Calculated properties

diamond cubic Si (Fd-3m), In on Si's site next to interstitial Fe, charge 0, spin 3/2, about C2v symmetry, nucleus: Si with 3 Si at 2.33 to 2.34 Å, 1 Fe at 2.45 Å and 1 In at 2.62 Å, 2.45 Å from the atom with the most spin, mean of 2 alike
functional: DD-PBE0 on HSE06 geometries
remark: the isotropic part lacks core polarization
isotropic ²⁹Si hyperfine coupling a: -0.78 MHz
axial ²⁹Si hyperfine coupling b (A∥ = a + 2b): -2.79 MHz

alpha-quartz silicon(IV) oxide (P3221, no. 154), defect pair of a P dopant on a Si site and a N dopant on an O site, charge +1, spin 1/2, about C1 symmetry, nucleus: Si with 3 O at 1.60 Å and 1 N at 1.75 Å, 1.75 Å from the atom with the most spin
functional: r2SCAN on HSE06 geometries
remark: the isotropic part lacks core polarization
isotropic ²⁹Si hyperfine coupling a: 35.3 MHz
axial ²⁹Si hyperfine coupling b (A∥ = a + 2b): -0.16 MHz

beta-trisilicon tetranitride, defect pair of a N vacancy defect and an Al dopant on a Si site, charge -1, spin 1/2, on the N site with 3 Si at a mean 1.73 Å, about Cs symmetry, nucleus: Si with 3 N at 1.76 to 1.78 Å, with the most spin
functional: r2SCAN on HSE06 geometries
remark: the isotropic part lacks core polarization
isotropic ²⁹Si hyperfine coupling a: -742 MHz
axial ²⁹Si hyperfine coupling b (A∥ = a + 2b): -34.3 MHz

4H-carborundum, defect pair of a C vacancy defect and a Si-on-C antisite defect, 4H polytype, charge +1, spin 1/2, on the quasi-cubic site of C and the quasi-cubic site of C, about C1 symmetry, nucleus: Si with 4 Si at 2.16 to 2.21 Å, part of the defect, 3.5 Å from the atom with the most spin
functional: DD-PBE0 on HSE06 geometries
remark: the isotropic part lacks core polarization
isotropic ²⁹Si hyperfine coupling a: -3.75 MHz
axial ²⁹Si hyperfine coupling b (A∥ = a + 2b): -4.63 MHz